Calculations on the reaction Ga-O + HF → Ga-F + H-O of one molecule with one Ga-O bond in amorphous InGaZnO4 (at one 1.91 Å bond picked for a low transition state, with the attacked Ga bonded to 5 O, and the leaving O to 2 Ga and 1 In at angles of 104° and 105° to the bond) with PBE0-D3(BJ) on r2SCAN+rVV10 geometries (remark: the same calculation in r2SCAN+rVV10 missed its lab check on reaction energies; a learned potential made the glass; other bonds change too; the search is unsure in glasses with a metal; the molecule falls apart with no barrier) yield a product-state energy with the free molecule plus empty glass as the zero of energy (negative = more stable) of -1.01 eV. With r2SCAN, we obtain for interstitial B at the Σ5(310)[001] STGB in CsCl-type NiAl (3.86 solute atoms/nm²) a nearest-neighbor B-Ni distance (shortest) of 2.06 angstrom, a nearest-neighbor B-Al distance (shortest) of 2.32 angstrom and an expansion normal to the boundary relative to the clean boundary of 0.15 angstrom.